formula	space group	functional	remark	result
F-43m DyNiSb(100) on Pm-3m SrZrO3(100)	-	r2SCAN+rVV10	-	work of separation 1.59 J/m²; shortest distance across the interface 1.91 Å; interface dipole potential 1.50 eV
InGaN (In content 25%)/AlGaN (Al content 50%) heterojunction, (0001) orientation, at the in-plane lattice constant of GaN	-	HSE06+SOC	this method failed a lab check: barrier for holes	ΔEv (In0.25Ga0.75N relative to Al0.5Ga0.5N) 0.600 eV
InGaAs (In content 68.75%)/GaSb heterojunction, (001) orientation, at the in-plane lattice constant of In0.625Al0.375As	-	HSE06+SOC	-	ΔEc (GaSb relative to In0.6875Ga0.3125As) 0.981 eV; ΔEv (In0.6875Ga0.3125As relative to GaSb) -0.757 eV; calculated energy gap of In0.6875Ga0.3125As 0.464 eV; calculated energy gap of GaSb 0.688 eV
P6_3/mmc Ti(0001) on top of R-3m B6P(01-12), lattice match 2	-	r2SCAN+rVV10 with HSE06 band edges	this method failed a lab check: a barrier's change between two metals on one substrate	Ec − EF at the interface 1.18 eV; EF − Ev at the interface 2.02 eV
Im-3m Cs(110) on Fm-3m HfB12(100), fit 2	-	r2SCAN+rVV10	-	work of separation 1.07 J/m²; shortest distance across the interface 3.18 Å; contact potential difference Φ(Cs) − Φ(HfB12) -2.70 eV
Fm-3m DyH2(111) on Fm-3m SrF2(111)	-	r2SCAN+rVV10 with HSE06 band edges	this method failed a lab check: a barrier's change between two metals on one substrate; 4f levels left out	Ec − EF at the interface 1.67 eV; EF − Ev at the interface 7.40 eV
Zr6Ge2B	P-62m	PBEsol	-	ΔEf -0.7 eV per atom
Fd-3m LaPt2(100) on Fm-3m NaCl(100)	-	r2SCAN+rVV10 with HSE06 band edges	this method failed a lab check: a barrier's change between two metals on one substrate	Ec − EF at the interface 2.04 eV; EF − Ev at the interface 4.64 eV
Fd-3m MgAl2O4(100) on P-4m2 Ga2AsP(001) [zincblende (100)], lattice match 4	-	r2SCAN+rVV10 with HSE06 band edges	-	ΔEv (MgAl2O4 relative to Ga2AsP) -3.75 eV; ΔEc (MgAl2O4 relative to Ga2AsP) 1.76 eV
Pnma PtSi(011) on Pnma Ni2Si(100)	-	r2SCAN+rVV10	-	work of separation 3.13 J/m²; shortest distance across the interface 2.20 Å; contact potential difference Φ(PtSi) − Φ(Ni2Si) 0.451 eV
DyAl2Si	Cmcm	r2SCAN	-	modulus of rigidity (G) 54 GPa; E 135 GPa
P4_2/nmc ZrO2(101)/R-3m GaGeTe(0001)	-	r2SCAN+rVV10	-	work of separation 0.333 J/m²; shortest distance across the interface 3.27 Å; interface dipole potential 0.628 eV
Fm-3m RbCl(110) on F-43m InSb(110), fit 2	-	r2SCAN+rVV10	-	work of separation 0.449 J/m²; shortest distance across the interface 2.78 Å; interface dipole potential -1.54 eV
Pnma TiSi(110) on Pm-3m BaSnO3(110)	-	r2SCAN+rVV10	-	shortest distance across the interface 1.75 Å; interface dipole potential -0.211 eV
Pm-3m NiAl(110) on top of F-43m BeS(110)	-	r2SCAN+rVV10 with HSE06 band edges	this method failed a lab check: a barrier's change between two metals on one substrate	Ec − EF at the interface 1.44 eV; EF − Ev at the interface 2.64 eV
Zr6CuSn2	Cmcm	r2SCAN+rVV10	-	ΔEf -0.4 eV per atom